Within AFQMC on cohesion (with the RPA's size correction), Rb2CaF4 in I4/mmm is found to have a cohesive energy by AFQMC of 4.441 eV per atom and a share of the cohesive energy that comes from correlation of 26 %.